Simulation summary

## Mo₃S₂Se₄ in #8
HSE06+D3(BJ) results
calculated band gap: 1.37 eV

## ordered Si₁.₅Ge₀.₅C(010) surface in #8, 7.8 Å film
PBEsol results
calculated band gap: 0.00 eV

## GaNiRuV(100) surface in #119, 3.8 Å film
PBEsol results
calculated band gap: 0.00 eV

## Cu₄Ni₅Pd₃Sn₄ in #47
optB86b-vdW results
calculated band gap: 0.00 eV

## AlNTi in #119
HSE06 results
calculated band gap: 0.00 eV

## ordered Pt₂AgSe₀.₅S₂.₅ in #8
GW (G₀W₀@HSE06) results
calculated band gap: 0.59 eV

## N₄Si₂Sn in #6
r²SCAN results
calculated band gap: 2.66 eV

## Al₂Br₃P₃Si₂ in #157
HSE06+D3 results
calculated band gap: 3.10 eV